Within RPBE//rev-vdW-DF2, the reaction of 1,3-cyclohexadiene (chd*) to cyclo[CH2CHCHCHCHCH]* + H* on CH2CHCH2-covered Ru(0001) with 2.9 CH2CHCH2 per nm² (1.02 nm² cell, chd: 1,3-cyclohexadiene) is found to have an energy of the transition state less that on the clean surface, both relative to the gas of 1.63 eV.
Within B2GP-PLYP-D3(BJ)//ωB97X-D3(BJ), dissociative attachment of an electron to an isolated NbF5(thf) molecule to give NbF4(thf) and an atomic fluorine anion (thf: tetrahydrofuran) (remark: not checked against measurements) is found to have a thermochemical threshold energy at 0 K of 2.10 eV.
Within r²SCAN, interstitial Ir in TiN [Fm-3m] (remark: not checked against measurements) is found to have a solution energy (against bulk Ir) of 10.85 eV.
an O vacancy with added Cl near the interface of amorphous ZrO2 on amorphous Al2O3 (0.1 Å into the amorphous Al2O3 from interface 1) was studied in HSE06 (remark: one site in one model; includes a wider rearrangement of the stack; a lower structure may be missing; not checked against measurements), where its passivation reaction energy (negative if exothermic) exchanging atoms with Cl2 molecules (Fermi level at mid-gap of amorphous ZrO2) equals -0.70 eV and its passivation reaction energy (negative if exothermic) from HCl, releasing 1/2 H2 (Fermi level at mid-gap of amorphous ZrO2) equals 0.28 eV.
Y on W's site in WN [Pm-3m] (rich limits set by the pure elements or spontaneous vacancies, ignoring other compounds) was studied in r²SCAN (remark: not checked against measurements), where its solution energy (W-rich, Y from bulk Y) equals 1.09 eV and its solution energy (N-rich, Y from bulk Y) equals 0.14 eV.
Within HSE06 ΔSCF on r2SCAN+rVV10 geometries, an N atom (in C16H41N4Ta; bonded to H, 2 C and Ta) of reacted Ta(NtBu)(NEt2)3 (turned into C16H41N4Ta (with H2 from the slab, on O)) on a-Al2O3 functionalized with OH at 7.2 groups/nm² (coverage 0.45 per nm²) (remark: not checked against measurements; one small patch, and a learned potential made the glass; the surface is metastable, as it has a lower form; other products may be lower) is found to have a core-level N 1s binding-energy shift (relative to N bonded to 2 C and Ta in gaseous Ta(NtBu)(NEt2)3) of 2.17 eV.
Within r2SCAN on r2SCAN+rVV10 geometries, a Cl atom (in Cl3Mo; bonded to Mo, and to Ir of the surface; one of 2 alike) of the adsorbed product of the step MoCl4* → MoCl3* + Cl* (earlier: MoCl5 dissociates at its bond to Cl) on bare Ir(111) (coverage 0.98 per nm²) (remark: the product may have lower forms) is found to have a Bader charge of Cl (ground state) of -0.41 e, a Bader charge of Cl (with the core hole, counting its charge) of 0.02 e, an adsorbate's gain of Bader electrons with the core hole (which overstates the charge transfer) of 0.76 and a range of the initial-state Cl 2p3/2 shifts over the like atoms (highest less lowest) of 0.15 eV.
Within r2SCAN on r2SCAN+rVV10 geometries, a substrate-free HfO2 film 6 cation layers thick, cut parallel to the (001) plane of the antipolar Pbca crystal (indexed on a 10.0 × 5.2 × 5.0 Å cell, with 2 × (O replaced by 2 F) on each face per 52 Å² cell) (remark: not checked against measurements; the bare film is only metastable) is found to have an energy change from the bare film (per O replaced by 2 F, taking up HF and giving off H2O, negative if favorable) of -2.710 eV.
Within binary-encounter-Bethe (BEB) theory on G0W0 levels//ωB97X-D3(BJ), gaseous TiHCl3 (name: trichlorohydridotitanium) (remark: not checked against measurements) is found to have an electron-impact ionization rate coefficient (Maxwellian electrons, kT = 2 eV) of 2e-16 m³/s, an electron-impact ionization rate coefficient (Maxwellian electrons, kT = 3 eV) of 2.2e-15 m³/s, an electron-impact ionization rate coefficient (Maxwellian electrons, kT = 5 eV) of 1.7e-14 m³/s and an electron-impact ionization rate coefficient (Maxwellian electrons, kT = 10 eV) of 9.4e-14 m³/s.
gaseous SeMe(NHtBu)⁺ (doublet, cation of: (tert-butylamido)(methyl)selenium) was studied in ωB97X-D3(BJ) (remark: the ion is at best metastable), where its zero-point energy equals 4.813 eV.
Within BEEF-vdW on rev-vdW-DF2 geometries, an ordered monolayer of the amine C4H11N (R-NH2 → RNH2*, R = butyl) on bare CoSi2(111), ending in a Si-Co-Si trilayer (4.1 molecules per nm², 2 per cell) (remark: not checked against measurements; not every molecule is bonded to the surface) is found to have a reaction energy per molecule (from the uncoated surface and the gas, negative if favourable) of -0.81 eV.
Within r2SCAN+rVV10, polar orthorhombic (Pca21) ZrO2 with Y on 6.25% of the cation sites and V on 6.25% of the cation sites (stress-free, one quasi-random Zr28Y2V2O64 cell) is found to have an effective coordination number of O of 3.1 and a mean bond length of O of 2.106 Å.
The band of the Si-O stretch of OH bonded to Si (3 modes per cell) at the reacting site before the step O-H* + SiMe3(NMe2) → O-SiMe3* + HNMe2 on (0001) face of 4H-SiC with each surface silicon capped by a single OH group (1.0 nm² cell) was studied in PBEsol (remark: not checked against measurements; an idealized termination), where its infrared intensity (per cell, field normal to the surface) equals 84 km/mol.
a free-standing HfO2 slab (parent phase: monoclinic P21/c, orientation: (-111), cation layers: 6) (2×1 cell, bare, doped with 2 Y for Hf and 1 O vacancy per 87 Å² cell, dopants in the outermost cation layer) was studied in r2SCAN+rVV10 (remark: not checked against measurements), where its solution energy (taking up bixbyite Y2O3 and giving off monoclinic HfO2) equals -0.483 eV per Y and its change on doping in the vacuum-level step (face near the dopants minus far face) equals -0.54 eV.
Within PBE0-D3(BJ)/SMD//B3LYP-D4, the SiH2(CH3)2 + H2O2 reaction yielding SiH(OH)(CH3)2 + H2O in water (undissociated molecules at 1 mol/L in pure water, no explicit solvent) (remark: checked against only a few measurements) is found to have a Gibbs energy of reaction at 25 °C of -423.6 kJ/mol.
Within r2SCAN + harmonic transition-state theory, iodine hopping between interstitial positions in OsAl [Pm-3m, #221] (at rest I takes a site of Al and pushes that atom out, under 1 bar of I2, as if the solution stayed dilute and no compound formed) (remark: not checked against measurements; the lowest interstitial has a host atom off its site, which may take a high barrier to reach; the small cell strains the interstitial, raising its energy; the small cell strains the saddle, raising its energy; one saddle of the network is mostly a move of host atoms, with an assumed prefactor; reaching this path from the most stable site may cost more) is found to have a log10 of the permeability in atoms/(m s) (100 °C) of -140.2, a log10 of the permeability in atoms/(m s) (400 °C) of -70.2 and a log10 of the permeability in atoms/(m s) (800 °C) of -37.7.
Within optB88-vdW//rev-vdW-DF2, adsorbed SiH3 on Rh(211) bearing 1.7 preadsorbed 1,1,1,5,5,5-hexafluoroacetylacetonate (hfac) groups per nm² (1.78 nm² cell, hfac: hexafluoroacetylacetonate) (remark: the same calculation in rev-vdW-DF2 missed its lab check on clean surfaces; an adsorbed state may be short-lived; the layer has a lower arrangement that the search missed; the search may have missed a lower arrangement of the layer) is found to have a formation energy (against SiH4(g) and H2(g)) of -2.28 eV.
the elementary step SiHN(C(CH3)(NCH(CH3)2))(CH(CH3)2)(ads) → SiN(C(CH3)(NCH(CH3)2))(CH(CH3)2)(ads) + H(ads) on NiSi(010) with Ni/Si termination, indexed with axes b < a < c was studied in optB88-vdW//rev-vdW-DF2 (remark: not checked against measurements; the surface itself rearranges), where its reaction energy (each species adsorbed separately) equals -0.41 eV.
A tin substitutional complexed with the fluorine interstitial (Sn_Ge–F_i) in diamond-cubic Ge [Fd-3m, #227] (at the measured lattice, charge +1, C1 but nearly Cs symmetry, local vibrational mode: the 2nd highest of 2) was studied in RPBE, where its harmonic wavenumber (64-site cell, one k-point) equals 307 cm-1.
Within rev-vdW-DF2, a single Ni adatom on monolayer h-BN under 3% of biaxial tension (remark: the same calculation in r2SCAN+rVV10 missed its lab check on metal adatoms; the program warned about an electronic state) is found to have an adsorption energy from the free atom (negative if bound) of -1.346 eV.
Interstitial S in Al [Fm-3m] (most stable site, S next to 4 Al, S taken from S2 gas) was studied in r2SCAN+rVV10 on rescaled r2SCAN geometries (remark: not checked against measurements), where its solution energy (without zero-point energy) equals 1.34 eV and its solution energy (with zero-point energy from r2SCAN) equals 1.38 eV.
An O atom (bonded to P, and to Si of the surface) of intact adsorbed BuPO3H2 on a-SiO2 with F coverage of 4.1 nm⁻² (coverage 0.69 per nm²) was studied in HSE06 ΔSCF on r2SCAN+rVV10 geometries (remark: not checked against measurements; one small patch, and a learned potential made the glass; the surface is metastable, as it has a lower form), where its core-level O 1s binding-energy shift (relative to O bonded to P in gaseous BuPO3H2) equals 2.66 eV.
Within RPBE at r2SCAN's lattice, interstitial P in zinc-blende InP [F-43m] (charge -1, C2 symmetry, local vibrational mode: the 3rd highest of 4 found about its light atoms, in a phonon gap) (remark: its lab check passed, but had no case like this; may depend on the cell's size and k-points) is found to have a harmonic wavenumber of 261 cm-1.
A Ga atom (with a share of the trapped electrons; neighbours O at 1.82, 1.87 and 1.94 Å; nearest metal In at 2.59 Å; 2.11 Å from the defect) at an O vacancy holding one H (charge -1; as H on metal; the missing O was bonded to 2 In, 1 Ga and 1 Zn; nearest metals Zn at 2.0 Å, Ga at 2.1 Å, In at 2.3 Å, In at 2.5 Å and In at 3.2 Å) in amorphous 3:1:1 indium-gallium-zinc oxide was studied in r²SCAN (remark: such values missed their lab check; a learned potential made the glass; it may ionize in a larger cell; metals trap two of the electrons, and in HSE06 such forms are almost never as stable as charge +1), where its quadrupole coupling C_Q of ⁷¹Ga equals 26.4 MHz and its field-gradient asymmetry η equals 0.18.